crystal & symmetry & system & theory & specific surface energy [J m-2] \\
\hline
K6PbSe4 & P63mc & (11-20) surface & r²SCAN & 0.25 \\
MgCdTe2 & P-4m2 & (210) surface & r²SCAN & 0.42 \\
ScAsS & P4/nmm & (110) surface & r²SCAN & 0.63 \\
Ge3SiO8 & P3221 & (02-21) surface & r²SCAN & 1.43 \\